Computed values

compound, symmetry, case, theory, remark, result
"Si(100)-(2×1), with one H on each dimer atom", -, "band of the rock of CH3 bonded to Si (mixed with the antisymmetric Si-C stretch of CH3 bonded to Si; the 3rd highest in wavenumber of 3 such; 2 modes per cell) at the reacting site after the step Si-H* + SiMe3Cl → Si-SiMe3* + HCl, 1.2 nm² cell", rev-vdW-DF2, not checked against measurements; the product may have lower forms, IR intensity per cell from the dynamic dipole normal to the surface 0.1 km/mol
monoclinic HfO₂, "P2₁/c, monoclinic", "substitutional Nb on the Hf site complexed with substitutional In on the Hf site (NbHf–InHf), charge +1, spin 1/2, about C1 symmetry, nucleus: In with 7 O at 2.09 to 2.34 Å, part of the defect, 2.21 Å from the atom with the most spin", r2SCAN on HSE06 geometries, the isotropic part lacks core polarization, isotropic hyperfine coupling constant a_iso for ¹¹⁵In -73.6 MHz; anisotropic ¹¹⁵In hyperfine interaction constant b (A∥ = a + 2b) -1.69 MHz
HfZrO4, Pc, "Al on Hf's site next to F on O's site, polar orthorhombic phase, Hf and Zr in alternate (001) planes, charge -1, spin 1/2, on the O site with 2 Hf and 1 Zr at a mean 2.11 Å, about C1 symmetry, nucleus: Al with 5 O at 1.89 to 2.00 Å and 1 F at 1.93 Å, part of the defect, 4.05 Å from the atom with the most spin", HSE06 hybrid DFT, the isotropic part lacks core polarization, isotropic hyperfine parameter a for ²⁷Al 0.87 MHz; ²⁷Al anisotropic hyperfine constant b (A∥ = a + 2b) 0.23 MHz
Ti substituting for Ru at the Σ9 (221)[1-10] symmetric tilt grain boundary in CsCl-type RuAl, -, "substituting for Ru 2.9 Å from the boundary plane, one solute atom per 0.80 nm²", r2SCAN meta-GGA, not checked against measurements, E_seg vs. substitutional solute in bulk RuAl (E_seg < 0: segregation favored) -0.94 eV
hafnon (HfSiO₄), -, "substitutional Mn on the Hf site (MnHf), charge +2, spin 5/2, about Cs symmetry, nucleus: O with 1 Si at 1.66 Å, 1 Mn at 1.85 Å and 1 Hf at 2.21 Å, 1.85 Å from the atom with the most spin", DD-PBE0 on HSE06 geometries, "the sign means little, as η is near 1", ¹⁷O quadrupolar coupling constant CQ 5.85 MHz
bare (10-10) face of GaN, -, "C atom (bonded to O and Mo, and to N of the surface) of intact adsorbed Mo(CO)6, areal coverage of 1.01 per square nanometer", HSE06 ΔSCF on r2SCAN+rVV10 geometries, "its lab check passed, but had no case like this; less sure, as electrons probably drifted into a level that the hole pulls down", "C 1s BE (vs. E_vac of the adsorbate-free surface, one-point calibration to experiment) 292.02 eV"
MgZn3Se4, P-43m, "Ta on Mg's site, an ordered alloy", r2SCAN with HSE06 band edges, "spin-orbit coupling matters here, and is left out; less sure for a partly filled d or f shell; an unsure finite-size correction; the host's gap may be too narrow", (+3/+2) thermodynamic transition level above the valence band edge 0.69 eV; (+3/+2) thermodynamic transition level below the conduction band edge 1.95 eV
"bare CoSi2(111), ending in a Si-Co-Si trilayer", -, "Ti atom (bonded to 4 Br, and to Co and 3 Si of the surface) of intact adsorbed TiBr4, coverage 0.91 per nm²", RPBE ΔSCF on r2SCAN+rVV10 geometries, "not checked against measurements; partly dissociated, with a bond stretched by over 18%; at best metastable, as a reacted form is lower; less sure for a transition metal in a compound", shift in Ti 2p3/2 core ionisation energy (binding energy plus adsorbate-free surface work function) relative to titanium attached to 4 Br in TiBr₄ gas -3.69 eV